{"formula": "(11-20) ordered CdS0.5Se0.5 surface", "sg": "P3m1", "case": "6.3 Å thin film", "xc": "DFT-PBEsol", "ionization potential [eV]": 5.9}
{"formula": "RbNaCdO2", "case": "(001) film, about 7 Å thick (on the ordered crystal's own axes), with Cs for the outermost Rb", "xc": "HLE17", "ionization potential [eV]": 4.3}
{"formula": "(110) post-perovskite MgGeO3 surface", "case": "5.4 Å thin film", "xc": "DFT (LDA)", "ionization potential [eV]": 6.0}
{"formula": "(001) SnF3 surface", "sg": "Fm-3m", "case": "13.0 Å thin film", "xc": "mTASK", "ionization potential [eV]": 7.7}
{"formula": "(10-11) RaCa2As2 surface", "sg": "P-3m1", "case": "11.2 Å thin film", "xc": "MVS", "ionization potential [eV]": 3.4}
{"formula": "NaCNS", "sg": "Pnma", "case": "(010) surface, 10.0 Å film", "xc": "DFT-HSE06", "ionization potential [eV]": 6.5}
{"formula": "(010) CaAuBiSe3 surface", "sg": "P2_1/m", "case": "8.1 Å thin film", "xc": "DFT-HSE06", "ionization potential [eV]": 5.5}
{"formula": "(100) CdVO3 surface", "sg": "Pnma", "case": "21.4 Å thin film", "xc": "DFT-HSE06", "ionization potential [eV]": 5.1}
{"formula": "ordered Hf0.5Ti0.5S2", "sg": "C2/m", "case": "2D form, 3 ML", "xc": "SCAN+rVV10", "ionization potential [eV]": 6.4}
{"formula": "(11-20) YH2Cl surface", "sg": "P6/mmm", "case": "3.8 Å thin film", "xc": "DFT-PBEsol", "ionization potential [eV]": 5.9}
{"formula": "(001) CsZnBr3 surface", "sg": "C2/m", "case": "11.6 Å thin film", "xc": "mTASK", "ionization potential [eV]": 6.9}
{"formula": "(010) UAg2Tl2Se4 surface", "sg": "C2/m", "case": "6.3 Å thin film", "xc": "DFT-r2SCAN", "remark": "doubtful", "ionization potential [eV]": 5.1}